Crystal & Functional & Remark & Result \\
\hline
La₂O₃(0001) [P3̄m1] covered by YRh₂(111) [Fd3̄m] & r2SCAN+rVV10 & this method failed a lab check: work of separation & work of separation 1.61 J/m² \\
InGaAs₂(001) [P4̄m2] [zincblende (100)] covered by NiO(100) [Fm3̄m] & r2SCAN+rVV10 & - & work of separation 1.04 J/m²; shortest distance across 1.97 Å; interface dipole -0.769 eV \\
CaIn₂P₂(0001) [P6₃/mmc] covered by Al(100) [Fm3̄m], fit 3 & r2SCAN+rVV10 & this method failed a lab check: work of separation & work of separation 1.65 J/m² \\
NiAl(110) [Pm3̄m] covered by WSi₂(001) [I4/mmm] & r2SCAN+rVV10 & - & work of separation 2.98 J/m²; shortest distance across 2.22 Å; contact potential -0.303 eV \\
KCuO₂(010) [Cmcm] covered by MgGeN₂(120) [Pna2₁], fit 2 & r2SCAN+rVV10 & - & work of separation 0.463 J/m²; shortest distance across 2.21 Å; interface dipole 2.11 eV \\
F-43m GaSb(111)A on R-3c Al2O3(0001) & r2SCAN+rVV10 & - & work of separation 0.856 J/m²; shortest distance across 2.18 Å; interface dipole 1.27 eV \\
AgAlTe₂(103) [I4̄2d] covered by NiAl(110) [Pm3̄m], fit 4 & r2SCAN+rVV10 & this method failed a lab check: work of separation & work of separation 1.28 J/m² \\
Cmcm YGe3(010) on Fm-3m Pd(100), fit 3 & r2SCAN+rVV10 & - & work of separation 4.26 J/m²; shortest distance across 2.38 Å; contact potential -0.203 eV \\
Ta₂AlC(0001) [P6₃/mmc] covered by Ta₂GaC(0001) [P6₃/mmc] & r2SCAN+rVV10 & - & work of separation 7.05 J/m²; shortest distance across 3.02 Å; contact potential -0.0295 eV \\
Fm-3m Ac(100) on Fm-3m Al(100) & r2SCAN+rVV10 & - & work of separation 1.97 J/m²; shortest distance across 3.41 Å; contact potential -1.58 eV \\
BN(0001) [P6₃/mmc] covered by InP(110) [F4̄3m] & r2SCAN+rVV10 & - & work of separation 0.248 J/m²; shortest distance across 3.40 Å; interface dipole 0.287 eV \\
RbTbSe₂(101̄4) [R3̄m] covered by Cu₂ZnSiS₄(110) [Pmn2₁], fit 2 & r2SCAN+rVV10 & - & work of separation 0.448 J/m²; shortest distance across 2.47 Å; interface dipole 0.804 eV \\
InP(100) [F4̄3m] covered by AlO₂H(100) [Pnma], fit 2 & r2SCAN+rVV10 & - & work of separation 0.601 J/m²; shortest distance across 2.29 Å; interface dipole -0.989 eV \\
PbSb₂O₆(112̄0) [P3̄1m] covered by Cu(100) [Fm3̄m] & r2SCAN+rVV10 & this method failed a lab check: work of separation & work of separation 1.68 J/m² \\
Cs₂ZrCl₆(110) [Fm3̄m] covered by BeSe(110) [F4̄3m] & r2SCAN+rVV10 & - & work of separation 0.292 J/m²; shortest distance across 2.29 Å; interface dipole 1.26 eV \\
Au(111) [Fm3̄m] covered by TmTl(111) [Pm3̄m] & r2SCAN+rVV10 & - & work of separation 3.16 J/m²; shortest distance across 2.65 Å; contact potential -2.16 eV \\